formula & space group & case & method & remark & result \\
\hline
Pt2Mo5Ti & P-4m2, No. 115 & - & r²SCAN & - & unit cell dimension a 4.988 Å; c 4.992 Å \\
Sc3Se & I-4, No. 82 & (100) slab, 11.0-Å-thick slab & r²SCAN & - & work function Φ 2.9 eV \\
GaNi2Si & P4/mmm, No. 123 & substitutional Zn on the Ni site (Zn_{Ni}), substituted fraction x = 1/16 & LDA & doubtful: it includes the strain energy of another functional's geometry & substitution energy E_sub 2.2 eV \\
CrV2Ti & P4/mmm, No. 123 & neutral interstitial H atom (H_{i}), 32-atom supercell, elemental reference states & GGA-PBEsol & - & defect formation enthalpy ΔH_f -0.7 eV \\